crystal & symmetry & system & theory & electron work function [eV] \\
\hline
BaGa$_2$MgZn$_2$ (11$\bar{2}$0) & P$\bar{3}$m1 & film 8.8 angstroms in thickness & r2SCAN & 3.44 \\
Mo$_3$NbTa$_2$ (110) & P4/mmm & film 9.0 angstroms in thickness & r²SCAN+SOC & 4.59 \\
Pd3Au4Cu & C2/m & (010) surface, 6.0 Å film & r2SCAN & 5.28 \\
IrRu$_5$ (10$\bar{1}$0) & P$\bar{6}$2m & film 12.1 angstroms in thickness & SCAN+rVV10 & 4.50 \\